Calculated properties

According to AM05, a neutral potassium monovacancy (site 1 of 2) in tetragonal In2K3Br5 [#139] (30 atoms per supercell, pure elements as reference) (remark: doubtful: it includes the strain energy of another functional's geometry) has a formation enthalpy of 3.44 eV.
At the optB88-vdW level, a neutral Ca vacancy (site 2 of 2) in Ca4MgS5 [Immm] (30-atom cell, from the pure elements) (remark: doubtful: it includes the strain energy of another functional's geometry) shows a formation enthalpy of 7.74 eV.
At the DFT (LDA) level, neutral antisite sulfur on the tellurium sublattice in monoclinic Pt2S2SeTe [#10] (24 atoms per supercell, pure elements as reference) (remark: doubtful: it includes the strain energy of another functional's geometry) shows a formation enthalpy of -0.32 eV.
According to PET-MAD-S 1.6 (machine-learned potential), a neutral O vacancy in Y4O [Pm-3m] (35-atom cell, Y-rich) has a formation enthalpy of 0.13 eV.
At the DFT-HSE06 level, neutral antisite palladium on the indium sublattice in tetragonal In4Pd2Rh [#139] (28 atoms per supercell, pure elements as reference) (remark: doubtful: it includes the strain energy of another functional's geometry) shows a formation enthalpy of -0.20 eV.
At the r²SCAN+SOC level, a neutral carbon interstitial defect in rhombohedral AgBa6N [#148] (32 atoms per supercell, pure elements as reference) (remark: doubtful: it includes the strain energy of another functional's geometry) shows a formation enthalpy of -0.25 eV.
According to DFT-r2SCAN, a neutral tin monovacancy in tetragonal SnZr2 [#140] (24-atom supercell, Zr-rich conditions) has a formation enthalpy of 1.42 eV.
According to DFT-HSE06, a neutral strontium monovacancy (16-fold site) in monoclinic Al7Zn2Sr3 [#12] (36 atoms per supercell, pure elements as reference) (remark: doubtful: it includes the strain energy of another functional's geometry) has a formation enthalpy of 2.02 eV.
According to DFT-r2SCAN, neutral antisite gallium on the phosphorus sublattice (site 1 of 4) in monoclinic Ga7InP7As [#8] (32 atoms per supercell, pure elements as reference) has a formation enthalpy of 2.79 eV.
At the PET-OMat-S (machine-learned potential) level, neutral antisite hafnium on the tin sublattice in hexagonal SnHf4AsN2 [#187] (32 atoms per supercell, pure elements as reference) shows a formation enthalpy of 0.91 eV.
At the r²SCAN+D4 level, a neutral indium monovacancy (site 3 of 4) in rhombohedral AlGa2In4As7 [#160] (56 atoms per supercell, pure elements as reference) (remark: doubtful) shows a formation enthalpy of 3.36 eV.
At the r²SCAN+D3(BJ)-ATM level, a neutral iridium monovacancy (4-fold site) in tetragonal In2Ir2Sr [#129] (30 atoms per supercell, pure elements as reference) shows a formation enthalpy of -0.04 eV.
At the r²SCAN+D4 level, a neutral thallium self-interstitial in tetragonal TlCs4Cl5 [#79] (40 atoms per supercell, pure elements as reference) shows a formation enthalpy of 1.54 eV.
According to DFT-HSE06, neutral antisite selenium on the tellurium sublattice (site 3 of 3) in rhombohedral Zn3MgSeTe3 [#160] (32 atoms per supercell, pure elements as reference) (remark: doubtful: it includes the strain energy of another functional's geometry) has a formation enthalpy of -0.47 eV.
At the r²SCAN+D3(BJ)-ATM level, a neutral Rh vacancy in AgRhF4 [P21/c] (24-atom cell, from the pure elements) shows a formation enthalpy of 3.47 eV.
According to DFT-r2SCAN, a neutral sulfur monovacancy in monoclinic In2STe2 [#8] (35 atoms per supercell, pure elements as reference) has a formation enthalpy of 1.38 eV.